Simulation summary

* Al4La2SrBaO12 [I4/mmm]: r²SCAN V/N 11 Å³/atom
* Ga3In2PAs4 [Cm], tin-on-indium substitution (next to 3 As and 1 P), 1 out of 6: r²SCAN length of lattice vector a 13.70 Å, lattice constant b 4.101 Å, c-axis length 10.07 Å, ⟨d⟩ from the doped site to its 4 NNs 2.639 Å, ΔV_atom/V_atom 1.198 %
* MoTa3N4 [P2/m], arsenic-on-nitrogen substitution (next to 1 Mo and 5 Ta), 1 out of 16: HSE06 (remark: doubtful: it includes the strain energy of another functional's geometry) substitution energy 4.5 eV
* Mo2SSe2Te, antimony-on-tellurium substitution in a sheet, doped with 12.5% antimony: r²SCAN (remark: doubtful) E_vac − E_CBM 5.2 eV